Computed values

Formula & Space group & Theory & Remark & Result \\
\hline
C$_{4}$MoNbTa$_{2}$ & Pmmm & LDA & doubtful: it includes the strain energy of another functional's geometry & formation energy -0.49 eV per atom \\
Bi$_{4}$MgO$_{8}$ & P$\bar{1}$ & HSE06 & without LO-TO splitting & highest zone-center phonon frequency 590 cm⁻¹ \\
ordered Rb$_{0.8}$K$_{0.2}$H & R$\bar{3}$m & r2SCAN & - & formation energy -0.26 eV per atom \\
AlBeInS$_{3}$Se & P1 & r²SCAN+rVV10 & - & formation energy -1.07 eV per atom \\